DFT results

At the HSE06 on r2SCAN geometries level, a Zn atom (neighbours O at 1.99, 2.00, 2.04, 2.13 and 2.25 Å; nearest metal Ga at 2.66 Å; 4.32 Å from the defect) at an O vacancy holding one H (charge 0; as H on metal; the missing O was bonded to 1 In, 2 Ga and 1 Zn; nearest metals Ga at 1.8 Å, Ga at 2.2 Å, In at 2.4 Å, Zn at 2.9 Å and Ga at 3.6 Å) in amorphous In-Ga-Zn oxide (In:Ga:Zn = 2:3:1) (remark: a learned potential made the glass; it may ionize in a larger cell; this form is never the stable one in HSE06) shows a s contribution to the local spin moment in the PAW sphere of 0.018 electrons, a l = 1 projected spin population in the atom's PAW augmentation sphere of 0.017 electrons and a d-projected spin population within the atomic PAW sphere of 0.016 electrons.
At the HSE06 on r2SCAN geometries level, an In atom (neighbours O at 2.07, 2.10, 2.17, 2.17 and 2.18 Å; nearest metal Ga at 3.02 Å; 4.96 Å from the defect) at an O vacancy holding one H (charge 0; as H on metal; the missing O was bonded to 3 In and 1 Zn; nearest metals Zn at 1.8 Å, In at 2.2 Å, In at 2.4 Å, In at 2.4 Å and Ga at 3.7 Å) in amorphous InGaZnO4 (remark: a learned potential made the glass; it may ionize in a larger cell; this form is never the stable one in HSE06) shows a s contribution to the local spin moment in the PAW sphere of 0.003 electrons, a l = 1 projected spin population in the atom's PAW augmentation sphere of 0.003 electrons and a d-projected spin population within the atomic PAW sphere of 0.001 electrons.
According to HSE06 on r2SCAN geometries, a Ga atom (neighbours O at 1.79, 1.83, 1.89 and 1.89 Å; nearest metal Ga at 3.00 Å; 4.53 Å from the defect) at an O vacancy with one H 2.2 Å away (charge 0; as H on metal; the missing O was bonded to 2 Ga and 1 Zn; the metals nearest to the vacant site are Ga at 1.8 Å, Ga at 2.0 Å, Zn at 2.4 Å, Ga at 3.1 Å and Ga at 3.1 Å) in amorphous gallium-zinc oxide (5:1 Ga:Zn) (remark: a learned potential made the glass; this form is never the stable one in HSE06) has a s contribution to the local spin moment in the PAW sphere of 0.003 electrons, a l = 1 projected spin population in the atom's PAW augmentation sphere of 0.004 electrons and a d-projected spin population within the atomic PAW sphere of 0.001 electrons.
According to DFT-r2SCAN, a Zn atom (neighbours O at 1.94, 1.97, 2.04 and 2.05 Å; nearest metal Ga at 3.18 Å; 5.08 Å from the defect) at an O vacancy holding one H (charge 0; as H on metal; the missing O was bonded to 2 Ga and 1 Zn; nearest metals Ga at 1.9 Å, Ga at 2.1 Å, Zn at 2.5 Å, Zn at 2.8 Å and Zn at 2.8 Å) in amorphous Ga-Zn oxide (Ga:Zn = 1:5) (remark: a learned potential made the glass; it may ionize in a larger cell; this form is never the stable one in HSE06) has a s contribution to the local spin moment in the PAW sphere of 0.002 electrons, a l = 1 projected spin population in the atom's PAW augmentation sphere of 0.001 electrons and a d-projected spin population within the atomic PAW sphere of 0.001 electrons.